Computed values

Within DFT (PBEsol), HfSnSi₂O₈ in Immm (remark: without LO-TO splitting) is found to have a maximum zone-center phonon frequency (no LO-TO splitting) of 862 cm^-1.